Computed values

Formula  Symmetry  Theory  Formation energy referenced to the C2/m phases of Pb$_{3}$SnS$_{4}$ and Pb$_{3}$SnSe$_{4}$ [meV per atom]
Pb$_{3}$SnSeS$_{3}$  #8  r2SCAN+rVV10  4.243